Computed values

* an isolated pair of neutral H and Kr atoms, lowest electronic state found, relative to the separate atoms: scalar-relativistic MP2 (remark: not checked against measurements) interaction energy (0.6 Å apart) 57.85 eV, interaction energy (0.7 Å apart) 35.33 eV, interaction energy (0.8 Å apart) 22.02 eV, interaction energy (0.9 Å apart) 14.19 eV, interaction energy (1 Å apart) 9.591 eV, interaction energy (1.1 Å apart) 6.825 eV
* a-InGaZnO$_4$ model prepared by cooling at 270 K/ps, O atom (neighbours Ga at 2.04 Å (which has 5 O), Zn at 2.10 Å (5 O), In at 2.25 Å (5 O), In at 2.29 Å (5 O); 3.76 Å from the defect) at an O vacancy holding one H (charge -1; as H on metal; the missing O was bonded to 2 In and 2 Zn; nearest metals Zn at 1.9 Å, In at 2.0 Å, In at 2.5 Å, Zn at 2.8 Å and In at 3.5 Å): DFT-r2SCAN (remark: such values missed their lab check; a learned potential made the glass; metals trap two of the electrons, and in HSE06 such forms are almost never as stable as charge +1; includes a lasting rearrangement of the glass) quadrupole coupling C_Q of ¹⁷O -2.42 MHz, field-gradient asymmetry η 0.26
* boron–gallium neutral-atom pair in isolation, lowest-energy state found, classical scattering from the repulsive branch, as a function of c.m. collision energy: scalar-relativistic ωB97M-V (remark: not checked against measurements) momentum-transfer cross section (at 100 eV) 2.02 Å², momentum-transfer cross section (at 300 eV) 1.08 Å², momentum-transfer cross section (at 1000 eV) 0.486 Å², momentum-transfer cross section (at 3000 eV) 0.194 Å²
* methylated amorphous SiO$_2$ with 2.8 × 10¹⁴ Si-CH$_3$/cm² and 1.4 × 10¹⁴ OH/cm² (SiOCH model), bis(ethylcyclopentadienyl)ruthenium adsorbed on a full inhibitor layer of butyltrihydroxysilane (bound by Si(nBu)(OH)3 → SiC4H11O3* + H*; 2.8 per nm²), less one molecule per cell,, lateral cell area: 1.45 nm²: rev-vdW-DF2//r²SCAN+rVV10 (remark: not checked against measurements; one patch of a glass that a learned potential made; the slab may have a lower form) molecular adsorption energy (negative if bound) -0.81 eV